formula & system & theory & remark & quadrupolar coupling C_Q(²H) [MHz] & η$_{Q}$ \\
\hline
amorphous-phase InGaZnO$_{4}$ & H atom (of a hydroxyl; nearest O at 0.985 and 1.76 Å; its O has Ga at 1.86 Å (which has 4 O), Zn at 2.04 Å (4 O), Zn at 2.48 Å (5 O)) at interstitial H (charge +1; as a hydroxyl; nearest metals Zn at 2.3 Å, Ga at 2.5 Å, Zn at 2.6 Å, Ga at 2.7 Å and Zn at 3.4 Å) & r2SCAN & such values missed their lab check, which had only other elements; a learned potential made the glass & 0.228 & 0.06 \\